Computed values

According to PBE+D3, ordered In$_{0.5}$Ga$_{0.25}$Al$_{0.25}$N (space group I$\bar{4}$, #82) (+3% biaxial (001) strain at constant perpendicular cell length) has a ΔE vs. the undeformed cell of 23.91 meV per atom and an average in-plane stress (σ$_{xx}$ + σ$_{yy}$)/2 (tensile > 0) of 8.973 GPa.

According to Buckingham (force field), rutile (titania) (+0.75% (001) biaxial strain) has a ΔE vs. the undeformed cell of 1.584 meV per atom and an average in-plane stress (σ$_{xx}$ + σ$_{yy}$)/2 (tensile > 0) of 3.309 GPa.